Simulation summary

a-InGaZnO$_{4}$ model prepared by cooling at 3 K/ps, In atom (neighbours O at 2.05, 2.16, 2.19 and 2.37 Å; nearest metal Zn at 2.95 Å; 2.04 Å from the defect) at an O vacancy holding one H (charge 0; as H on metal; the missing O was bonded to 1 In, 1 Ga and 1 Zn; nearest metals Ga at 2.0 Å, In at 2.0 Å, Zn at 2.1 Å, Zn at 2.8 Å and Ga at 3.0 Å); LAK on r2SCAN geometries (remark: not checked against measurements; a learned potential made the glass; it may ionize in a larger cell; the isotropic part lacks core polarization; this form is never the stable one in HSE06); isotropic part of the ¹¹⁵In hyperfine tensor: 1379 MHz; ¹¹⁵In HFCC (smallest-magnitude principal component): 1344 MHz; intermediate-magnitude principal value of the ¹¹⁵In hyperfine tensor: 1347 MHz; largest-magnitude principal value of the ¹¹⁵In hyperfine tensor: 1447 MHz
non-crystalline In–Ga–Zn oxide with [In]:[Ga]:[Zn] = 3:1:1, In atom (neighbours O at 2.10, 2.18, 2.21 and 2.21 Å; nearest metal In at 3.06 Å; 1.88 Å from the defect) with the most spin in its sphere at an O vacancy holding one H (charge 0; as H on metal; the missing O was bonded to 3 In; nearest metals In at 1.9 Å, In at 2.1 Å, In at 2.5 Å, Zn at 2.6 Å and In at 3.6 Å); r2SCAN (remark: not checked against measurements; a learned potential made the glass; this method's Ga and In couplings were 30 to 70% too small in two measured radicals; the isotropic part lacks core polarization; this form is never the stable one in HSE06); isotropic part of the ¹¹⁵In hyperfine tensor: 2537 MHz; ¹¹⁵In HFCC (smallest-magnitude principal component): 2456 MHz; intermediate-magnitude principal value of the ¹¹⁵In hyperfine tensor: 2457 MHz; largest-magnitude principal value of the ¹¹⁵In hyperfine tensor: 2699 MHz
a-InZnO (In:Zn = 1:3), In atom (neighbours O at 2.03, 2.10, 2.13, 2.21 and 2.32 Å; nearest metal Zn at 2.90 Å; 2.37 Å from the defect) at an O vacancy (charge +1; the missing O was bonded to 1 In and 3 Zn; nearest metals Zn at 2.0 Å, Zn at 2.2 Å, In at 2.4 Å, Zn at 2.8 Å and Zn at 3.4 Å); LAK on r2SCAN geometries (remark: not checked against measurements; a learned potential made the glass; it may ionize in a larger cell; the isotropic part lacks core polarization; this form is never the stable one in HSE06); isotropic part of the ¹¹⁵In hyperfine tensor: 66.0 MHz; ¹¹⁵In HFCC (smallest-magnitude principal component): 59.0 MHz; intermediate-magnitude principal value of the ¹¹⁵In hyperfine tensor: 60.0 MHz; largest-magnitude principal value of the ¹¹⁵In hyperfine tensor: 77.0 MHz
a-InZnO (In:Zn = 1:2), In atom (neighbours O at 2.03, 2.13, 2.17, 2.22 and 2.35 Å; nearest metal Zn at 2.85 Å; 4.92 Å from the defect) at an O vacancy (charge +1; the missing O was bonded to 2 In and 2 Zn; nearest metals In at 2.0 Å, Zn at 2.1 Å, In at 2.2 Å, Zn at 2.9 Å and Zn at 3.5 Å); HSE06 on r2SCAN geometries (remark: not checked against measurements; a learned potential made the glass; it may ionize in a larger cell; this method's Ga and In couplings were 30 to 70% too small in two measured radicals; the isotropic part lacks core polarization; this form is never the stable one in HSE06); isotropic part of the ¹¹⁵In hyperfine tensor: 95.0 MHz; ¹¹⁵In HFCC (smallest-magnitude principal component): 94.0 MHz; intermediate-magnitude principal value of the ¹¹⁵In hyperfine tensor: 94.0 MHz; largest-magnitude principal value of the ¹¹⁵In hyperfine tensor: 99.0 MHz
non-crystalline In–Ga–Zn oxide with [In]:[Ga]:[Zn] = 1:1:2, In atom (neighbours O at 2.02, 2.03, 2.09 and 2.13 Å; nearest metal Zn at 3.19 Å; 5.48 Å from the defect) at an O vacancy holding one H (charge 0; as H on metal; the missing O was bonded to 1 Ga and 3 Zn; nearest metals Zn at 1.8 Å, Ga at 1.8 Å, Zn at 2.9 Å, Zn at 3.4 Å and Zn at 3.4 Å); LAK on r2SCAN geometries (remark: not checked against measurements; a learned potential made the glass; the isotropic part lacks core polarization; this form is never the stable one in HSE06); isotropic part of the ¹¹⁵In hyperfine tensor: 38.4 MHz; ¹¹⁵In HFCC (smallest-magnitude principal component): 36.4 MHz; intermediate-magnitude principal value of the ¹¹⁵In hyperfine tensor: 36.7 MHz; largest-magnitude principal value of the ¹¹⁵In hyperfine tensor: 42.1 MHz
non-crystalline In–Ga–Zn oxide with [In]:[Ga]:[Zn] = 5:1:6, In atom (neighbours O at 2.09, 2.10 and 2.13 Å; nearest metal Zn at 3.06 Å; 2.38 Å from the defect) with the most spin in its sphere at an O vacancy holding two H (charge +1; as one H on metal and a hydroxyl; the missing O was bonded to 2 In and 1 Ga; nearest metals Ga at 1.9 Å, In at 2.4 Å, In at 2.5 Å, Zn at 3.2 Å and Zn at 3.7 Å); r2SCAN (remark: not checked against measurements; a learned potential made the glass; this method's Ga and In couplings were 30 to 70% too small in two measured radicals; the isotropic part lacks core polarization; this form is never the stable one in HSE06); isotropic part of the ¹¹⁵In hyperfine tensor: 6473 MHz; ¹¹⁵In HFCC (smallest-magnitude principal component): 6368 MHz; intermediate-magnitude principal value of the ¹¹⁵In hyperfine tensor: 6371 MHz; largest-magnitude principal value of the ¹¹⁵In hyperfine tensor: 6682 MHz
non-crystalline In–Ga–Zn oxide with [In]:[Ga]:[Zn] = 4:1:1, In atom (neighbours O at 2.12, 2.19, 2.20, 2.28, 2.30 and 2.31 Å; nearest metal Ga at 3.13 Å; 3.01 Å from the defect) at interstitial H (charge 0; as H on metal; nearest metals In at 2.2 Å, In at 2.6 Å, Ga at 2.6 Å, In at 2.7 Å and In at 3.0 Å); r2SCAN (remark: a learned potential made the glass; the structure isn't a minimum in HSE06; this method's Ga and In couplings were 30 to 70% too small in two measured radicals; the isotropic part lacks core polarization; this form is never the stable one in HSE06); isotropic part of the ¹¹⁵In hyperfine tensor: -30.4 MHz; ¹¹⁵In HFCC (smallest-magnitude principal component): -29.9 MHz; intermediate-magnitude principal value of the ¹¹⁵In hyperfine tensor: -30.5 MHz; largest-magnitude principal value of the ¹¹⁵In hyperfine tensor: -30.7 MHz
non-crystalline In–Ga–Zn oxide with [In]:[Ga]:[Zn] = 2:3:1, In atom (neighbours O at 2.07, 2.07, 2.16, 2.19 and 2.26 Å; nearest metal Ga at 3.02 Å; 2.3 Å from the defect) at an O vacancy (charge +1; the missing O was bonded to 1 In and 2 Ga; nearest metals Ga at 1.8 Å, In at 2.3 Å, Ga at 2.6 Å, Ga at 3.4 Å and Ga at 3.8 Å); r2SCAN (remark: not checked against measurements; a learned potential made the glass; this method's Ga and In couplings were 30 to 70% too small in two measured radicals; the isotropic part lacks core polarization; this form is never the stable one in HSE06); isotropic part of the ¹¹⁵In hyperfine tensor: 379 MHz; ¹¹⁵In HFCC (smallest-magnitude principal component): 367 MHz; intermediate-magnitude principal value of the ¹¹⁵In hyperfine tensor: 369 MHz; largest-magnitude principal value of the ¹¹⁵In hyperfine tensor: 401 MHz
amorphous In-Ga-Zn oxide (In:Ga:Zn = 2:1:2), In atom (neighbours O at 2.02, 2.03, 2.14 and 2.22 Å; nearest metal Zn at 2.97 Å; 2.06 Å from the defect) at an O vacancy (charge +1; the missing O was bonded to 1 In, 1 Ga and 1 Zn; nearest metals Ga at 1.7 Å, Zn at 1.9 Å, In at 2.1 Å, Zn at 3.3 Å and In at 3.4 Å); r2SCAN (remark: not checked against measurements; a learned potential made the glass; this method's Ga and In couplings were 30 to 70% too small in two measured radicals; the isotropic part lacks core polarization; this form is never the stable one in HSE06); isotropic part of the ¹¹⁵In hyperfine tensor: 518 MHz; ¹¹⁵In HFCC (smallest-magnitude principal component): 485 MHz; intermediate-magnitude principal value of the ¹¹⁵In hyperfine tensor: 486 MHz; largest-magnitude principal value of the ¹¹⁵In hyperfine tensor: 585 MHz
glassy In$_{2}$O$_{3}$, In atom (neighbours O at 2.04, 2.14 and 2.17 Å; nearest metal In at 3.27 Å; 1.9 Å from the defect) with the most spin in its sphere at an O vacancy (charge +1; the missing O was bonded to 4 In; nearest metals In at 1.9 Å, In at 2.2 Å, In at 2.2 Å, In at 2.7 Å and In at 4.0 Å); LAK on r2SCAN geometries (remark: not checked against measurements; a learned potential made the glass; it may ionize in a larger cell; the isotropic part lacks core polarization; this form is never the stable one in HSE06); isotropic part of the ¹¹⁵In hyperfine tensor: 3626 MHz; ¹¹⁵In HFCC (smallest-magnitude principal component): 3534 MHz; intermediate-magnitude principal value of the ¹¹⁵In hyperfine tensor: 3539 MHz; largest-magnitude principal value of the ¹¹⁵In hyperfine tensor: 3806 MHz
amorphous In-Ga-Zn oxide (In:Ga:Zn = 1:3:2), In atom (neighbours O at 2.04, 2.10, 2.13 and 2.25 Å; nearest metal Ga at 3.07 Å; 2.04 Å from the defect) at an O vacancy (charge +1; the missing O was bonded to 2 In, 1 Ga and 1 Zn; nearest metals In at 2.0 Å, In at 2.0 Å, Ga at 2.2 Å, Zn at 2.5 Å and Zn at 3.6 Å); r2SCAN (remark: not checked against measurements; a learned potential made the glass; this method's Ga and In couplings were 30 to 70% too small in two measured radicals; the isotropic part lacks core polarization; this form is never the stable one in HSE06); isotropic part of the ¹¹⁵In hyperfine tensor: 1023 MHz; ¹¹⁵In HFCC (smallest-magnitude principal component): 993 MHz; intermediate-magnitude principal value of the ¹¹⁵In hyperfine tensor: 995 MHz; largest-magnitude principal value of the ¹¹⁵In hyperfine tensor: 1082 MHz
amorphous In-Ga-Zn oxide (In:Ga:Zn = 4:2:3), In atom (neighbours O at 2.10, 2.20, 2.21, 2.27, 2.31 and 2.54 Å; nearest metal Ga at 3.05 Å; 4.62 Å from the defect) at an O vacancy (charge +1; the missing O was bonded to 2 In and 2 Zn; nearest metals In at 2.0 Å, Zn at 2.2 Å, Zn at 2.6 Å, In at 3.2 Å and In at 3.5 Å); HSE06 on r2SCAN geometries (remark: not checked against measurements; a learned potential made the glass; it may ionize in a larger cell; this method's Ga and In couplings were 30 to 70% too small in two measured radicals; the isotropic part lacks core polarization; this form is never the stable one in HSE06); isotropic part of the ¹¹⁵In hyperfine tensor: 319 MHz; ¹¹⁵In HFCC (smallest-magnitude principal component): 317 MHz; intermediate-magnitude principal value of the ¹¹⁵In hyperfine tensor: 318 MHz; largest-magnitude principal value of the ¹¹⁵In hyperfine tensor: 321 MHz